With r²SCAN+rVV10, we obtain for a freestanding HfO2 membrane with (011) faces and 8 cation layers, derived from the antipolar orthorhombic Pbca polymorph (Miller indices referred to a 10.0 × 5.2 × 5.0 Å cell, 3 H2O adsorbed per 72 Å² surface cell on each side) (remark: not checked against measurements) a mean bond length of surface oxygen with 3 cation neighbours of 2.12 Å, an average Bader charge of surface O_3c of -1.31 e, a mean cation–OH bond distance for 1-fold coordinated OH at the surface of 1.98 Å, a mean Bader charge qB of surface OH ligands bound to 1 metal centre of -0.66 e, an average bond length d_avg between surface OH and its 2 coordinating cations of 2.16 Å and a Bader group charge averaged over surface OH species with 2-fold cation coordination of -0.68 e.

With r²SCAN+rVV10, we obtain for a free-standing (100) film of 6 cation layers cut from polar orthorhombic (Pca21) Hf0.5Zr0.5O2 (polar axis c, Hf and Zr in alternate planes, with 2 × (O replaced by NH) on each face per 26 Å² cell) (remark: not checked against measurements) an average bond length d_avg of O coordinated to 3 metal atoms at the surface with positive polarization charge of 2.08 Å and an average Bader charge of 3-fold coordinated O on the positive polar surface of -1.32 e.

Calculations on a freestanding (111)-oriented film of cubic ZrO2 (P-43m, 5 cation layers thick) (at +1.5% biaxial strain, bare, held to its symmetry) with r²SCAN+rVV10 (remark: not checked against measurements; keeps its phase only while its symmetry is held) yield an avg. O bond length (O CN = 3, lower-E_vac side) of 2.25 Å, an average Bader charge of O bonded to 3 cations at the surface with the lower vacuum level of -1.34 e, an avg. O bond length (O CN = 4, lower-E_vac side) of 2.21 Å and an average Bader charge of O bonded to 4 cations at the surface with the lower vacuum level of -1.34 e.